Calculated properties

Q: What does r2SCAN meta-GGA give for Al-terminated C2/m CuAl(001) under a thin melt-quenched Al2O3 layer (layer of 51 atoms per nm², mean of 2 samples, cut with its top layer 0.22 Å above the next (Al) layer, termination variant 1, 146 Å² surface cell, cell with β = 125°) (remark: a learned potential made the layer; the bare face reconstructs in this cell)?
A: The mean adsorbate–surface bond length d(Al–Al) is 2.74 Å and the average interfacial Al-O bond length (added atoms to substrate) is 1.84 Å.

Task: estimate the r2SCAN meta-GGA result for Al-terminated θ-CuAl2(110) with one adsorbed Al atom per cell (cut with its top layer 1.35 Å above the next (Al) layer, termination variant 1, 163 Å² surface cell).
Answer: mean adsorbate–surface bond length d(Al–Al) 2.87 Å